formula	system	functional	remark	result
reaction Ru(C6H6)(chd)* + O* → Ru(cyclo[CCHCHCHCHCH])(chd)* + OH* on Ru(0001) precovered with 5.0 O per nm²	1.59 nm² cell, chd: 1,3-cyclohexadiene	harmonic transition-state theory on rev-vdW-DF2	this method missed its lab check on clean surfaces' barriers; the barrier may be too high, as the path starts above the reactants' lowest state; a lower path, on which other bonds change too, may exist; may be too fast, as any rise to the separated fragments isn't counted	log10 of the site-normalized forward rate constant in s⁻¹ at unit coverages, 200 °C -3.7; log10 of the site-normalized forward rate constant in s⁻¹ at unit coverages, 300 °C -0.8; log10 of the site-normalized forward rate constant in s⁻¹ at unit coverages, 400 °C 1.3
dissociation of adsorbed H2 into 2 adsorbed H atoms on Mo(110) at a H precoverage of 10.7 nm⁻²	1.12 nm² surface supercell	harmonic transition-state theory on rev-vdW-DF2	this method missed its lab check on clean surfaces' barriers; it may split as it lands	log₁₀ of the forward rate constant k_f (s⁻¹) at 200 °C 13.0; log₁₀ of the forward rate constant k_f (s⁻¹) at 300 °C 13.1; log₁₀ of the forward rate constant k_f (s⁻¹) at 400 °C 13.1